Computed values

According to PBE0-D3(BJ)//ωB97X-D3(BJ), the gas-phase dissociative electron attachment e⁻ + MnH(CO) → Mn(CO)⁻ + H (remark: not checked against measurements) has a thermochemical threshold energy at 0 K of 2.05 eV. According to r²SCAN-D4//ωB97X-D3(BJ), the gas-phase ion-pair formation e⁻ + HfCp2Cl → HfCpCl⁺ + Cp⁻ + e⁻ (remark: not checked against measurements) has a thermochemical threshold energy at 0 K of 9.24 eV.